Computed values

Within WC, Pd₂AuTl (P4₂/mmc) (at 2 GPa) is found to have a near-Fermi-level density of states (DOS, window half-width ≈ 0.4 eV) of 0.371 states/eV per atom.

Within r²SCAN+SOC, MoWCoNi₂Si₄ (C2) (at 16 GPa) is found to have a near-Fermi-level density of states (DOS, window half-width ≈ 0.4 eV) of 0.425 states/eV per atom.

NbTe₂ (P6̄m2) (uniaxially strained by -3% along [11̄00]) was studied in rev-vdW-DF2, where its near-Fermi-level density of states (DOS, window half-width ≈ 0.4 eV) equals 0.778 states/eV per atom.

4Ha-TaSe₂ (+4.5% (0001) biaxial strain, out-of-plane dimension fixed) was studied in TASK, where its near-Fermi-level density of states (DOS, window half-width ≈ 0.4 eV) equals 0.659 states/eV per atom.